{"formula": "wurtzite SiGe", "sg": "P63mc", "case": "(11-20) surface, 7.8 Å film, hydrogen-capped", "xc": "RPBE", "electron affinity [eV]": 2.9}
{"formula": "quartz-type germanium dioxide", "case": "(0001) slab, 19.0 Å thick", "xc": "GGA-PBEsol", "electron affinity [eV]": 5.0}
{"formula": "KNaTe", "sg": "Pnma, no. 62", "case": "(001) slab, 18.7 Å thick", "xc": "HSE06@PBE", "electron affinity [eV]": 1.6}
{"formula": "ordered In0.5Ga0.5Se", "sg": "R3m, no. 160", "case": "freestanding sheet, 1-layer", "xc": "optB88-vdW", "remark": "doubtful", "electron affinity [eV]": 4.5}
{"formula": "InGaAlN3", "sg": "P2_1, no. 4", "case": "(001) slab, 9.8 Å thick", "xc": "GGA-PBE", "electron affinity [eV]": 4.4}
{"formula": "wurtzite AlN", "sg": "P63mc", "case": "(10-10) surface, 8.1 Å film", "lab value": "AlN (P63mc): electron affinity 1.9 eV", "xc": "GGA-PBE", "electron affinity [eV]": 3.1}
{"formula": "WMo2S3Se3", "sg": "Cm, no. 8", "case": "freestanding sheet, 2 layers thick", "xc": "GGA-PBEsol", "remark": "doubtful", "electron affinity [eV]": 3.8}
{"formula": "calcium chloride", "sg": "Fm-3m, no. 225", "case": "(111) slab, 15.3 Å thick", "xc": "GGA-PBEsol", "electron affinity [eV]": 2.4}